First-principles data

Ru(acac)2(CO) adsorbed on Al/Ru-terminated RuAl(110), acac: acetylacetonate by rev-vdW-DF2 (remark: this method missed its lab check) => ΔE_form (ref. Ru(s), CH4(g), H2O(g), H2(g)) 9.39 eV
an O vacancy near the interface of Al2SiO5 on GaN(0001), 3.0 Å into the amorphous Al2SiO5 from interface 1, the Ga face, (0001), of GaN against Al2SiO5, total charge +1, reaction: H in the O vacancy → the vacancy + H on a nearby anion by HISS (remark: one path at one site in one model; not checked against measurements) => forward reaction barrier 2.23 eV
Si0.5Ge0.5(100)-(2×1) with one H per dimer atom and 6.5 Cl per nm² substituted for H, recoil ejection of GeCl from the surface, kick along the outward normal to the group GeCl as a whole, which has 3 Ge-Si bonds to the surface and whose Ge lies 2.09 Å below the highest atom, 1.22 nm² cell at 0 K by r2SCAN => pre-kick mean Ge-Si bond length to the surface 2.42 angstrom, d(Ge-Cl) within the group, prior to the kick 2.17 angstrom, total Bader charge of the group before recoil -0.30 e
cubic IrAl [Pm-3m, no. 221], vacancy-assisted Re migration, on Ir's site, paired with a vacancy of Ir by optB86b-vdW on r²SCAN geometries (remark: not checked against measurements; an upper bound; activation energies built on it missed their lab check) => activation energy for migration in three dimensions 5.46 eV, peak energy of the highest impurity–vacancy exchange step, measured from the most strongly bound impurity–vacancy pair 5.10 eV
gaseous SnEt2, name: diethyltin by binary-encounter-Bethe (BEB) theory on G0W0 levels//ωB97X-D3(BJ) (remark: not checked against measurements) => ionization rate constant Kiz for Maxwellian electrons at Te = 2 eV 1e-15 m³/s, ionization rate constant Kiz for Maxwellian electrons at Te = 3 eV 6.1e-15 m³/s, ionization rate constant Kiz for Maxwellian electrons at Te = 5 eV 3.2e-14 m³/s, ionization rate constant Kiz for Maxwellian electrons at Te = 10 eV 1.4e-13 m³/s
an As dangling bond (backed by two Ga) near the interface of Al2O3 on As-terminated GaAs(001), 0.7 Å into the GaAs from interface 1, the upper As-terminated (001) face of GaAs against Al2O3, total charge 0, reaction: As-H + H′2 → As-H′ + HH′ by HISS (remark: one path at one site in one model; an end point may not be fully relaxed; more than one step, with one saddle converged; not checked against measurements) => activation energy for the reverse reaction, Ea,r 1.43 eV
HfZrO4 [Pc], Sc on Hf's site next to a vacancy of O, on the O site with 2 Hf + 1 Zr neighbours at a mean 2.11 Å, net spin 0 μB at charge +1 and 1 μB at charge 0 by HISS (remark: the host also self-traps holes; such values missed their lab check) => vertical emission energy for radiative hole capture at charge state 0 3.50 eV, Franck-Condon photoionization energy for hole release from charge +1 5.90 eV
zinc-blende gallium phosphide, Zn_{i} diffusion, path: the lowest for long-range travel, charge +2 by PBEsol (remark: not checked against measurements) => migration energy barrier 0.59 eV, migration volume ΔVm = ∂Em/∂P 0.3 Å³, strain derivative of the migration barrier for biaxial strain in the (001) plane (tensile positive) -2 meV/%, minimum strain derivative of the migration barrier over orientations, uniaxial stress along [110] (tensile strain positive) -9 meV/%, highest change in migration barrier per unit tensile strain over all orientations, uniaxial stress along [110] 7 meV/%
surface reaction WO(C2H5)F3* + H* ⟶ WOF3* + C2H6* on the W(110) slab by rev-vdW-DF2 (remark: this method puts whole depositions too far uphill) => reaction energy E_rxn, non-interacting separate adsorbates -0.18 eV
perovskite cell of 8 BaTiO3 units with 6 of its barium atoms replaced by lead, one quasi-random cell, stress-free, space group P4mm by r²SCAN+rVV10 (remark: not checked against measurements) => fractional contribution of oxygen to the valence band edge 0.66, fractional contribution of lead to the valence band edge 0.33, Ti weight at the conduction band minimum (CBM) 0.98
amorphous InGaZnO4 of low density (4.75 g/cm³), O atom (neighbours Zn at 1.98 Å (which has 4 O), Zn at 1.99 Å (4 O), Zn at 2.02 Å (4 O), In at 2.07 Å (5 O)), defect-free, quenched sample 5, 1 eV broadening, energy scale calibrated to ZnO's measured peak by LAK with a full core hole on r²SCAN geometries (remark: such values missed their lab check; a learned potential made the glass) => O K-edge absorption onset at a cross section of 0.25 Mb 531.98 eV, centroid energy of the O K-edge absorption spectrum between 528 and 548 eV 538.45 eV, O K-edge XANES peak energy (peak 1 of 2) 534.0 eV, O K-edge NEXAFS peak energy (2nd peak out of 2) 541.6 eV
a shorted capacitor of polar (Pca21) HfO2 (111) between Ru(0001) electrodes, 6 cation planes thick, hcp Ru strained to fit the film, abrupt single-domain model, polarization counted from cubic fluorite, with 1/2 O added and 1/2 H added for each outermost cation at its top interface, polarized away from the top interface, at the interface that the polarization points toward by r²SCAN+rVV10 (remark: not checked against measurements) => interfacial O–Ru contact density (O in the film, Ru in the electrode) 6.7 per nm², minimum O(film)–Ru(electrode) interatomic distance d_min 2.05 angstrom, mean separation of film O and electrode Ru atoms in contact across the interface 2.10 angstrom, interfacial Hf–Ru contact density (Hf in the film, Ru in the electrode) 31.2 per nm², minimum Hf(film)–Ru(electrode) interatomic distance d_min 2.98 angstrom, mean separation of film Hf and electrode Ru atoms in contact across the interface 3.36 angstrom